Calculated properties

According to the RPA on formation and cohesion (on PBEsol's orbitals), LaAlGe (I41md) has a RPA-calculated E_form of -0.79 eV atom⁻¹.